Calculated properties

compound; case; method; remark; binding energy of the Ir 4f7/2 photoemission line (zero at the Fermi level, calibrated using one measured line) [eV]; iridium 4f7/2 core-electron binding energy shift (ΔCEBE) from the same level in the substrate [eV]
clean Ir(111) surface; "surface Ir atom (bonded to 9 Ir, and to O of the adsorbate; 0.1 Å above the adsorbate-free surface's top heavy atom) beside intact adsorbed SiMe3(OH), coverage 0.98 × 10¹⁴ cm⁻²"; PBEsol ΔSCF on r2SCAN+rVV10 geometries; its lab check passed, but had no case like this; 60.65; -0.16